Ba12Ru3O17 [Immm]; r²SCAN; bulk modulus: 94 GPa